Computed values

DFT (PBE) gives ceria (cerium(IV) oxide) a lattice constant a of 5.464 Å, a density of 7.009 g/cm³, a mean distance to the nearest neighbour of 2.366 Å, a shortest distance from O to its first shell of neighbours of 2.366 Å and a longest distance from O to its first shell of neighbours of 2.366 Å. In experiments on it, a = 5.4 Å (fluorite, powder, X-ray diffraction) and the density is 7.13 g/cm³ (298 K).
DFT (PBE) gives SiGe$_{5}$N$_{8}$ in No. 6 (uniaxial [010] strain of +0.8%) a lattice constant a of 8.020 Å, a lattice constant b of 3.103 Å, a lattice constant c of 8.037 Å, a density of 4.819 g/cm³, a mean distance to the nearest neighbour of 1.823 Å and a shortest distance from N to its first shell of neighbours of 1.747 Å.